First-principles data

* Ru(0001) slab with an ordered (2×2) overlayer of O adatoms in threefold hcp positions (¼ monolayer), surface Ru atom (bonded to H and 9 Ru; 1.3 Å below the adsorbate-free surface's top heavy atom) beside the adsorbed product of the step Ti(NMe2)4 → Ti(NMe2)3* + NMe2*, θ = 0.99 nm⁻²: PBEsol ΔSCF on r2SCAN+rVV10 geometries (remark: its lab check passed, but had no case like this; the product may have lower forms) EB(Ru 3d5/2) (EF = 0, calibrated to one experimental line) 279.67 eV, Ru 3d5/2 binding energy shift relative to the substrate peak -0.32 eV